crystal & symmetry & system & theory & remark & result \\
\hline
single Zr atom adsorbed on Mo(100) & - & - & GGA-PBEsol & - & adatom–Mo bond length (shortest) at the most stable site 2.68 Å; height above the topmost atom of the clean surface at the most stable adsorption site 1.58 Å; Bader charge in the most favourable adsorption site 0.55 e; Hirshfeld spin moment (absolute value) of the adsorbed atom at its global-minimum adsorption site 0.00 Bohr magnetons \\
Y+Nb co-substituted HfO2 with the tetragonal P42/nmc structure (cation-site fractions: 6.25% Y, 6.25% Nb) & - & clamped to the polar phase's (001) plane at 0% biaxial strain, in its own lowest orientation, one quasi-random Hf28Y2Nb2O64 cell & r²SCAN+rVV10 & this method missed its lab check & total energy relative to the ferroelectric orthorhombic (Pca2_1) film 55.6 meV per formula unit \\
hydroxylated α-Al2O3 (0001) facet with bridge-bonded OH at a surface concentration of 15.3/nm² & - & Al atom (in AlBr; bonded to Br, and to 3 O of the surface) of the adsorbed product of the step O-H* + O-AlBr2* → (O)2AlBr* + HBr (earlier: AlBr3 monomer binds at O-H and loses Br as HBr), coverage 0.73 per nm² & r²SCAN ΔSCF on r²SCAN+rVV10 geometries & its lab check passed, but had no case like this; the product may have lower forms & aluminum 2p3/2 core-electron binding energy shift (ΔCEBE) from the same level in the substrate 0.36 eV; initial-state Al 2p3/2 chemical shift referenced to the substrate signal 0.12 eV; Al 2p3/2 final-state shift vs. the substrate line 0.24 eV \\
reaction Hf(N(CH3)2)3Cp(g) + 1/3 Si3H8(g) → HfSi(s) + 4 C2H4(g) + 3 HCN(g) + 10/3 H2(g) & - & - & r²SCAN+rVV10//rev-vdW-DF2 & this method missed its lab check, putting depositions too far uphill & ΔE_elec of reaction 8.84 eV; ΔG at 200 °C with each gas at 1 bar 1.71 eV; ΔG at 300 °C with each gas at 1 bar 0.42 eV; ΔG at 400 °C with each gas at 1 bar -0.86 eV \\
interstitial C atom in the vicinity of the a-HfO2/a-InGaZn4O7 interface & - & 4.3 Å into the amorphous HfO2 from interface 1, bonded to 3 O at charge +4, bonded to 1 Hf + 2 O at charge +2 & HISS & one site in one model; includes a wider rearrangement of the stack; not converged with the cell's size; the same calculation in HSE06 missed its lab check & U_eff (q = +3) -1.77 eV \\
ordered Hf0.5Zr0.5O2 & Pc, monoclinic & F_O-F_O pair, polar orthorhombic phase, Hf and Zr in alternate (001) planes, charge +1, spin 1/2, on the O site with 1 Hf and 2 Zr at a mean 2.11 Å and the O site with 2 Hf and 1 Zr at a mean 2.11 Å, about C1 symmetry, nucleus: F with 2 Zr at 2.18 to 2.30 Å, 1 Hf at 2.23 Å and 1 O at 2.47 Å, part of the defect, 2.18 Å from the atom with the most spin & DD-PBE0 on HSE06 geometries & this charge is never the stable one & Fermi contact hyperfine constant for ¹⁹F -1.00 MHz; anisotropic hf coupling A_aniso of ¹⁹F (A∥ = A_iso + 2A_aniso) 13.3 MHz; ∫(ρ↑ − ρ↓) dV over the atom's Voronoi cell 0.028 electrons \\
gaseous Ge(dmae)2 & - & name: bis(2-dimethylaminoethoxo)germanium & binary-encounter-Bethe (BEB) theory on Hartree-Fock orbitals with an ωB97M-V threshold & this method missed its lab check & peak electron-impact total ionization cross section (TICS) 31.5 Å² \\
Sn-O bond breaking by aqueous HF/H3O⁺ etchant in the Sn(OH)3-OSi(OH)3 cluster model of Sn silicate & - & 3 further explicit waters, etchant at 1 mol/L, its parts already together, a path on which the metal first binds the new group & PBE0-D3(BJ)/SMD//B3LYP-D4 & this method missed its lab check; the metal has fewer neighbors than in many solids, so may react far more easily than its film; the metal may hold too few waters; ωB97M-V's barriers on metals are below measured ones; forms with a further bridge, which can be much lower, were left out & Gibbs free energy barrier at 25 °C (largest rise from the reactants or any preceding minimum) 69.1 kJ/mol; lg(k/s⁻¹) per bond from Eyring theory at 25 °C and c(preassociated etchant) = 1 mol/L 0.7 \\
α-quartz GeO2 & P3121 & Ti on Ge's site, net spin 1 μB at charge +1 and 0 μB at charge 0 & DD-r²SCAN & the same atoms are lower as another defect; the carrier changes its orbital on the way; such barriers missed their lab check, and real ones can be far lower & ΔE_b for h⁺ capture (Marcus), initial charge state 0 0.00 eV \\
gas-phase dissociation Pt(MeCp)Me2(NH2)⁻ (rearranged) → Pt(MeCp)Me(NH2) + CH3⁻ & - & - & ωB97M-V//ωB97X-D3(BJ) & not checked against measurements & dissociation energy at 0 K 2.79 eV \\
reaction Ru(CH2CHCHCH2)(PhEt)* → Ru(PhEt)* + CH2CHCHCH2* on Ru(0001) precovered with 7.5 O per nm² & - & 1.59 nm² cell, PhEt: ethylbenzene & r²SCAN+rVV10//rev-vdW-DF2 & the same calculation in rev-vdW-DF2 missed its lab check on clean surfaces' barriers; an adsorbate's ring lies on the surface, and has nearly left its metal; an adsorbed state may be short-lived; the barrier may be far too high, as the path may not begin at the reactant's lowest pose; DFT didn't follow the whole path; the saddle is mainly another motion than the bond's breaking & activation energy (E_a) relative to the adsorbed reactant state 2.47 eV \\
amorphous gallium zinc oxide with an atomic Ga:Zn ratio of 1:5 & - & Zn atom (with a share of the trapped electrons; neighbours O at 1.97, 2.00 and 2.00 Å; nearest metal Zn at 2.35 Å; 4.81 Å from the defect) at interstitial H (charge -1; as a hydroxyl; nearest metals Zn at 2.4 Å, Zn at 2.5 Å, Zn at 2.6 Å, Zn at 2.6 Å and Zn at 2.8 Å) & r²SCAN ΔSCF & not checked against measurements; a learned potential made the glass; it may ionize in a larger cell; metals trap two of the electrons, and in HSE06 such forms are almost never as stable as charge +1; includes a lasting rearrangement of the glass; without the cell's charged background, about 0.2 eV higher per unit of positive charge & Zn 2p binding energy relative to the average for zinc in the defect-free film -0.32 eV \\
titanium trialuminide & I4/mmm, tetragonal & cleavage fracture on (101) planes, D022 structure, cut between atomic planes 0.87 Å apart, with Al outermost on both sides & r2SCAN meta-GGA & r2SCAN probably overstates the clean faces' magnetism & unrelaxed E_sep (opening δ = 1.05 Å) 2.089 J/m²; unrelaxed E_sep (opening δ = 1.4 Å) 2.757 J/m²; unrelaxed E_sep (opening δ = 1.9 Å) 3.392 J/m²; unrelaxed E_sep (opening δ = 2.6 Å) 3.835 J/m²; unrelaxed E_sep (opening δ = 3.6 Å) 4.072 J/m²; decohesion energy for complete rigid separation 4.179 J/m² \\
amorphous InGaZnO_x (In/Ga/Zn molar ratio 1/2/1) & - & O atom (bonded to 1 In, 1 Ga and 2 Zn at 1.93 to 2.28 Å), defect-free, quenched sample 7 & HSE06 on r²SCAN geometries & such values missed their lab check; a learned potential made the glass & nuclear quadrupole coupling constant C_Q of ¹⁷O 3.62 MHz \\
reaction SiH3CH3* → CH3* + SiH3* on Si-terminated tetragonal MoSi2(112) precovered with 8.1 Cl per nm² & - & 1.24 nm² cell & harmonic transition-state theory on RPBE//rev-vdW-DF2 & the surface itself rearranges; the layer has a lower arrangement that the search missed; the layer rearranges into a higher form than its reference, and a lower one may exist; may include a further rebuilding of the surface; the reactant is unbound in this method, so this means little & log10 of the forward rate constant in s⁻¹ at 200 °C -25.3; log10 of the forward rate constant in s⁻¹ at 300 °C -18.9; log10 of the forward rate constant in s⁻¹ at 400 °C -14.5 \\
Si–O bond cleavage in Si(OSiH3)F2-OSiH3 (SiO2 cluster model) by acetic acid in aqueous solution & - & 3 further explicit waters, etchant at 1 mol/L, associative path & LC-ωPBE-D3(BJ)/SMD//B3LYP-D4 & this method missed its lab check & relative Gibbs energy of the intermediate adduct (25 °C, separated reactants taken as zero) 42.4 kJ/mol \\